Simulation summary

compound  method  remark  result
tetragonal CdSnP2(100) on a tetragonal MgGeP2(001) substrate  r2SCAN+rVV10  not checked against measurements  valence offset (film less substrate) 0.26 eV; conduction offset (film less substrate) -0.59 eV
Pnma Ca3AsN(100) on Pn-3m SiC2N4(110)  r2SCAN+rVV10 with HSE06 band edges  -  valence offset (film less substrate) 2.06 eV; conduction offset (film less substrate) -1.87 eV
cubic ScPtSb(110) on cubic ScNiSb(110)  r2SCAN+rVV10  -  work of separation 3.27 J/m²; shortest distance across 2.61 Å; interface dipole 0.32 eV
I-42d MgSiAs2(001) on P-4m2 AlInAs2(001) [zincblende (100)], fit 2  HSE06  not checked against measurements  valence offset (film less substrate) -0.15 eV; conduction offset (film less substrate) 0.18 eV
CuAu(101) deposited on LaInO3(010)  r2SCAN+rVV10  -  spacing 1.79 Å
Pm-3m NiAl(110) on I-42d CdSiAs2(110)  r2SCAN+rVV10  this method failed a lab check: work of separation  work of separation 1.52 J/m²
Pt(111) on ScPO4(100) (zircon structure)  r2SCAN+rVV10 with HSE06 band edges  -  electron barrier 2.84 eV
crystalline IrNb–Al2O3 interface, interfacial oxygen 7 nm⁻²  r2SCAN  a learned potential made the glass; this method failed its lab check  effective work function 4.804 eV
cubic CoGa(110) on a tetragonal RuIn3(101) substrate  r2SCAN+rVV10 with HSE06 band edges  this method failed a lab check: a barrier's change between two metals on one substrate  electron barrier 0.28 eV; hole barrier 0.28 eV
Ti3AlC2–AlGaAs2(001) interface  r2SCAN with HSE06 band edges  this method failed its lab check  electron barrier 0.72 eV; hole barrier 1.02 eV
AlAs/In0.25Al0.75As0.4375P0.5625 heterojunction on GaAs(110)  HSE06 + spin-orbit coupling  -  electron barrier from the first layer into the second -0.037 eV; hole barrier from the first layer into the second 0.086 eV; calculated first layer's gap 1.969 eV; calculated second layer's gap 2.018 eV
largely disordered Ti3Ni–ZrO2 interface, interfacial oxygen 4.5 nm⁻²  r2SCAN with HSE06 band edges  a learned potential made the glass; doubtful  hole barrier 4.272 eV
1L-MoSi2N4 on a Sc(0001) electrode  r2SCAN+rVV10  -  unrelaxed work of separation 0.783 J/m²; spacing 2.319 Å; work function of the contact 3.615 eV; change of vacuum level on adding the sheet -0.301 eV
rhombohedral Al4C3(0001) on rhombohedral InSe(0001)  r2SCAN+rVV10  -  work of separation 0.30 J/m²; shortest distance across 3.32 Å; interface dipole -0.08 eV
cubic Rh2P(111) on hexagonal CaIn2P2(0001)  r2SCAN+rVV10  -  shortest distance across 2.60 Å; interface dipole 0.69 eV
tetragonal MgGeAs2(100) on a tetragonal AlInP2(001) [zincblende (100)] substrate, lattice match 4  HSE06  not checked against measurements  valence offset (film less substrate) 0.30 eV; conduction offset (film less substrate) -0.36 eV